First-principles data

H adsorbed on clean cubic TaN(100), coverage 5.2 nm⁻², 0.77 nm² cell
functional: r²SCAN+rVV10
remark: from a provisional projection; r2SCAN+rVV10's magnetism here may be an artefact; the slab may be too thin; the starting surface has a lower form
arithmetic mean of the H-Ta ICOHP over added H atoms bonded to 1 Ta: -4.06 eV
mean ICOBI per H–Ta bond, added H with 1 Ta neighbors: 0.74